When Ag$_{2}$CdSiSe$_{2}$Te$_{2}$ (C2, no. 5) is calculated with DFT (r2SCAN), the theoretical maximum gap around the Fermi energy is 0.773 eV and the theoretical energy separation between the highest filled and lowest empty states is 0.773 eV.
When N substituting for O in a sheet of H2P2ZrO6 (1 in 18) is calculated with HISS (remark: doubtful), the theoretical maximum gap around the Fermi energy is 3.832 eV.